Computed values

| formula | symmetry | system | functional | remark | result | measured |
|---|---|---|---|---|---|---|
| antiperovskite Ca3SnO | Pm-3m | -0.75% biaxial strain in the (111) plane | B1WC | - | theoretical lowest direct bandgap 0.555 eV; strain-induced change in total energy 1.469 meV/atom; avg. in-plane stress (+ = tension) -1.183 GPa | - |
| cesium rubidium bismuth fluoride (CsRb2BiF6) | R3, no. 146 | - | HSE | - | theoretical lowest direct bandgap 6.237 eV; G_VRH 8.17 GPa; Young's modulus (Voigt–Reuss–Hill average) 21.78 GPa; elastic constant C11 41.35 GPa; elastic constant C12 24.24 GPa; elastic constant C13 15.21 GPa | - |
| Mg3BN3 | P4/mmm, no. 123 | +1.6% equibiaxial strain in (001), other strain components zero | HSE | - | theoretical lowest direct bandgap 1.479 eV | - |
| Sc3InN4 | Pm-3m | at 5 GPa | WC | - | theoretical lowest direct bandgap 0.656 eV | - |
| LuAlCO | R-3m, no. 166 | in the unit cell of ScAlCO | RS-DDH | - | theoretical lowest direct bandgap 2.046 eV | - |
| chalcopyrite In0.5Ga0.5P | I-42d, no. 122 | - | DD-RSH-CAM | - | theoretical lowest direct bandgap 1.879 eV | In0.5Ga0.5P (alloy, F-43m): band gap 1.9 eV (298 K, direct, random alloy (disordered Ga/In)) |
| RbO3Cl | R3m, no. 160 | - | GGA-PBEsol | - | theoretical lowest direct bandgap 5.130 eV | - |
| CaF2 | Fm-3m | +2% biaxial strain in the (110) plane | revPBE0 | - | theoretical lowest direct bandgap 10.51 eV | unstrained CaF2 (fluorite, Fm-3m): smallest direct gap 11.7 eV (single crystal, Γ15-Γ1 interband transition, above exciton peak, reflection spectra) |
| B5N2P2As | I-4m2, no. 119 | uniaxial strain ∥ [001]: -3% | TPSS | doubtful: the gap is so narrow that the bands may be crossed or inverted | theoretical lowest direct bandgap 0.116 eV | - |
| ordered Cd0.4Hg0.6S | R3m, no. 160 | - | PBE0+SOC | - | theoretical lowest direct bandgap 1.536 eV | - |
| ordered CaAs0.25P2.75 | P1, no. 1 | biaxial ε∥ = +2%, (100) plane | QSGW | - | theoretical lowest direct bandgap 2.192 eV | - |
| BaScGeF | P4/nmm, no. 129 | biaxial ε∥ = +2%, (110) plane | HSE | - | theoretical lowest direct bandgap 1.387 eV | - |